First-principles data

r2SCAN+rVV10 predicts that the monoclinic RbC₃O₃(201) surface in C2/m has a surface energy of 0.17 J/m2.
HSE06, of the electrons alone, at long wavelengths predicts that β-Li₃TaO₄ has a birefringence of 0.094 and a refractive index of 1.855.